First-principles data

With DFT-r2SCAN, we obtain for Nb at the Mo(110)/bcc Ta(110) coincidence interface (most stable site, one solute atom per 0.63 nm², matched at 9:8 surface cells, rotated by 19.5°, Ta strained by 1.1% and 1.1%) (remark: an idealized interface, with no sites tried inside the Ta; an atom of the conductor has entered the other material) a shortest Nb-Mo distance from the solute of 2.73 angstrom, an atoms-in-molecules (AIM) charge of the Nb solute atom of 0.68 e, a Hirshfeld magnetic moment of the niobium solute of 0.00 μB and a niobium solute atomic volume from Voronoi analysis of 15.8 Å^3.
Calculations on Nb at the bcc Mo Σ3(110) twist grain boundary (most stable site, one solute atom per 0.84 nm²) with DFT-r2SCAN yield a shortest Nb-Mo distance from the solute of 2.73 angstrom, an atoms-in-molecules (AIM) charge of the Nb solute atom of 0.68 e and a niobium solute atomic volume from Voronoi analysis of 15.9 Å^3.